Calculated properties

Within r2SCAN, vacancy-mediated gallium diffusion on the titanium sublattice in rutile TiO₂ (space group P4₂/mnm, no. 136) (q=-5) (remark: The guest and the vacancy have formal charges of one sign, so they may repel, and be kept together only by the definition) is found to have an energy barrier for migration within the (0 0 1) plane of 1.54 eV, a highest saddle-point energy for solute jumps of 1.54 eV and an upper limit of the migration energy for three-dimensional diffusion of 1.62 eV. Within r2SCAN+U, a (110) slab of LiMnVF₆ (space group P4₂nm, no. 102) (top layer F, then 2 F) is found to have an E_SS − E_V (filled surface states) of 0.84 eV and an isotropic surface stress f (tensile positive) of 0.4 N/m. Within r2SCAN, the random-alloy phase of IrAl₁₋ₓScₓ (x = 0.5) (space group Pm-3m, no. 221) is found to have an average Ir–Al nearest-neighbor distance of 2.66 Å and an average Ir–Sc nearest-neighbor distance of 2.72 Å. Within r2SCAN+rVV10 with HSE06 band edges, Al on Cd's site in CdAlSbTe (space group R3m) (in the growth that favours it most) is found to have an energy of formation for net charge +1 with the electron chemical potential at the VBM of -0.67 eV, an energy of formation for net charge 0 with the electron chemical potential at the VBM of 1.09 eV and an energy of formation for net charge -1 with the electron chemical potential at the VBM of 2.93 eV. Ag vacancy in AgSnO(PO4) (space group C2/c) (in equilibrium with the phases into which the crystal would decompose) was studied in r2SCAN with HSE06 band edges (remark: further charges may be stable), where its energy of formation for net charge 0 with the electron chemical potential at the VBM equals 0.60 eV and its energy of formation for net charge -1 with the electron chemical potential at the VBM equals 1.88 eV. Tin replacing bismuth in Bi₇Nb₃O₁₈ (space group P1, no. 1) (site 1a at 0.91 0.71 0.41) was studied in r2SCAN with HSE06 band edges, where its (+/-) thermodynamic transition level above the valence band edge equals 1.72 eV and its (+/-) thermodynamic transition level below the conduction band edge equals 1.53 eV. O on N's site in Ba4B2ON4 (space group Cmce) (in the growth that favours it most) was studied in r2SCAN with HSE06 band edges, where its energy of formation for net charge +1 with the electron chemical potential at the VBM equals -1.62 eV and its energy of formation for net charge -1 with the electron chemical potential at the VBM equals 4.87 eV. Within r2SCAN, the (001) surface of Ca2ZnN2 (space group I4/mmm) (ending in Ca over N, from the bulk band edges) is found to have an IP of 1.99 eV.